Computed values

r2SCAN+rVV10 gives a 4-atom Mg cluster on Si(111), with one H on each top Si atom (remark: this method missed its lab check; reactions weren't searched for, so a lower one may exist) an energy difference E(surface bonds broken) − E(lowest intact form) of -0.51 eV.